DFT results

According to DFT (LDA), Mn replacing Mg (Mn_Mg) in β-NaFeO2-type magnesium silicon nitride (1 in every 8 substituted) has a net spin magnetic moment per cell of 5 Bohr magnetons and a highest spin moment of any atom of 4.615 Bohr magnetons. According to r2SCAN+D3(BJ)-ATM, O replacing F (O_F) (site 2 of 5) in Ag1 Ba1 F5 (No. 2) (1 in every 20 substituted) has a net spin magnetic moment per cell of 1 Bohr magnetons and a highest spin moment of any atom of 0.869 Bohr magnetons. According to SOGGA, Cd replacing Tl (Cd_Tl) (site 1 of 2) in I4 S1 Tl6 (No. 128) (1 in every 24 substituted) has a net spin magnetic moment per cell of 0.999 Bohr magnetons and a highest spin moment of any atom of 0.234 Bohr magnetons. According to DFT-r2SCAN, a neutral As vacancy (V_As) in Ag1 As1 Ge1 O5 (No. 15) (32-atom supercell) (remark: doubtful) has a net spin magnetic moment per cell of 1 Bohr magnetons. At the TASK level, In substituting for Cd (site 2 of 2) in CdZn2S3 (Cm) (1 in 6) (remark: doubtful) shows a net spin magnetic moment per cell of 1 Bohr magnetons. At the TASK level, Cr replacing Nb (Cr_Nb) in Ba3 Nb2 O9 Sr1 (No. 164) (1 in every 4 substituted) shows a net spin magnetic moment per cell of 1.01 Bohr magnetons and a highest spin moment of any atom of 1.190 Bohr magnetons. At the DFT-PBEsol level, a neutral Sb vacancy (V_Sb) (8-fold site) in Pt4 Sb4 Zr3 (No. 121) (33-atom supercell) (remark: doubtful) shows a net spin magnetic moment per cell of 0.404 Bohr magnetons and a highest spin moment of any atom of 0.036 Bohr magnetons. At the SCAN+rVV10 level, neutral F in an interstitial position (Fᵢ) in Br6 Na1 Rb2 Rh1 (No. 164) (30-atom supercell) shows a net spin magnetic moment per cell of 1.001 Bohr magnetons and a highest spin moment of any atom of 0.270 Bohr magnetons. According to DFT-PBEsol, Rb replacing Sr (Rb_Sr) in strontium peroxide (No. 63) (1 in every 12 substituted) (remark: doubtful: the moment doesn't fit the electron count, so bands are partly filled on this k-mesh) has a net spin magnetic moment per cell of 0.777 Bohr magnetons and a highest spin moment of any atom of 0.102 Bohr magnetons. According to r2SCAN+D3(BJ), Ca replacing Bi (Ca_Bi) (site 2 of 2) in Bi2 O4 Sr1 (No. 12) (1 in every 8 substituted) has a net spin magnetic moment per cell of 1 Bohr magnetons and a highest spin moment of any atom of 0.314 Bohr magnetons. At the r2SCAN+D3(BJ)-ATM level, Sb replacing S (Sb_S) in sulphur trioxide (No. 14) (12.5% Sb-doped) shows a net spin magnetic moment per cell of 1 Bohr magnetons and a highest spin moment of any atom of 0.805 Bohr magnetons. According to PBEsol+D3, a neutral F vacancy (V_F) (site 1 of 3) in F5 In1 Mg1 (No. 15) (28-atom supercell) has a net spin magnetic moment per cell of 0.999 Bohr magnetons. According to r2SCAN+rVV10, Ge replacing In (Ge_In) (site 1 of 4) in As1 Ga2 In2 P3 (No. 6) (1 in every 8 substituted) (remark: doubtful) has a net spin magnetic moment per cell of 0.185 Bohr magnetons and a highest spin moment of any atom of 0.031 Bohr magnetons. At the DFT-r2SCAN level, V substituting for U in K2UO4 (I4/mmm) (20% V) shows a net spin magnetic moment per cell of 1 Bohr magnetons and a highest spin moment of any atom of 0.127 Bohr magnetons. At the DFT-PBEsol level, Bi replacing Te (Bi_Te) (site 1 of 3) in Hg1 Te5 Zn4 (No. 119) (1 in every 25 substituted) (remark: doubtful) shows a net spin magnetic moment per cell of 0.144 Bohr magnetons and a highest spin moment of any atom of 0.019 Bohr magnetons. At the DFT-r2SCAN level, Fe replacing Pd (Fe_Pd) in L12 Pd₃Sn (No. 221) (1 in every 24 substituted) (remark: doubtful: the moment doesn't fit the electron count, so bands are partly filled on this k-mesh) shows a net spin magnetic moment per cell of 3.083 Bohr magnetons and a highest spin moment of any atom of 3.268 Bohr magnetons. According to DFT-PBEsol, a neutral O vacancy (3-fold site) in ScHf2NbO8 (I-4) (24-atom cell) has a net spin magnetic moment per cell of 2 Bohr magnetons and a highest spin moment of any atom of 0.786 Bohr magnetons. At the DFT-PBEsol level, Al11 N12 Na1 (No. 146) (far configuration) (remark: doubtful: the cell, or its vacuum, may be too small for this result) shows a net spin magnetic moment per cell of 2 Bohr magnetons and a defect pairing energy (negative when pairing is favourable) of -1.069 eV. At the DFT-r2SCAN level, a neutral P vacancy (V_P) in oxide argyrodite Li₆PO₅Br (52-atom supercell) shows a net spin magnetic moment per cell of 5 Bohr magnetons and a highest spin moment of any atom of 1.147 Bohr magnetons. At the TM level, a neutral H interstitial in Cs5F4Cl (C2/m) (30-atom cell) (remark: doubtful: the moment doesn't fit the electron count, so bands are partly filled on this k-mesh) shows a net spin magnetic moment per cell of 0.750 Bohr magnetons and a highest spin moment of any atom of 0.026 Bohr magnetons. At the LAK level, Ta replacing W (Ta_W) in Mg3 N4 W1 (No. 31) (1 in every 4 substituted) shows a net spin magnetic moment per cell of 1 Bohr magnetons and a highest spin moment of any atom of 0.170 Bohr magnetons. According to HLE16, K replacing La (K_La) in Fe1 La2 Li1 O6 (No. 148) (1 in every 8 substituted) (remark: not the ground state) has a net spin magnetic moment per cell of 14 Bohr magnetons and a highest spin moment of any atom of 2.748 Bohr magnetons. According to DFT (LDA), a neutral N vacancy in Al4CN2O (I-42m) (40-atom cell) (remark: doubtful) has a net spin magnetic moment per cell of 0.250 Bohr magnetons and a highest spin moment of any atom of 0.043 Bohr magnetons. According to mBEEF, Bi replacing Se (Bi_Se) in Mg4 Se1 Te3 (No. 160) (1 in every 4 substituted) has a net spin magnetic moment per cell of 1.001 Bohr magnetons and a highest spin moment of any atom of 0.312 Bohr magnetons.